DFT results

amorphous Nb0.5Sn0.5O1.37N0.59 on GaN was studied in dielectric-dependent PBE0 (remark: a learned potential made the glass), where its theoretical gate dielectric bandgap equals 3.234 eV. Within r2SCAN+rVV10, a Ni3P(100) [I-4]/RuAs2(101) [Pnnm] junction is found to have a shortest distance across the interface of 2.17 Å and an interface dipole potential step ΔV of 0.22 eV. Within r2SCAN, largely disordered NbNi on amorphous Al2O3 with 2 O/nm² between them (remark: a learned potential made the glass) is found to have a vacuum work function of the separated metal slab of 4.189 eV and an unrelaxed W_sep of 2.615 J m⁻². the Nb2CS2/ML TiS3 junction was studied in r2SCAN+rVV10 with HSE06 band edges (remark: this method failed a lab check: a barrier's change between two contacts, against spectra), where its Schottky barrier to the conduction band equals 0.867 eV and its Schottky barrier to the valence band equals 0.248 eV.